crystal, symmetry, case, functional, result
BeAl₂SiN₄, "Pmn2₁, No. 31", -, G0W0 from r2SCAN, "calculated excess of the least direct gap over the band gap by G0W0, before the exciton 0.04 eV"
Te2Br2Cl2, P1, (010) surface, r2SCAN+rVV10, surface energy 0.16 J/m2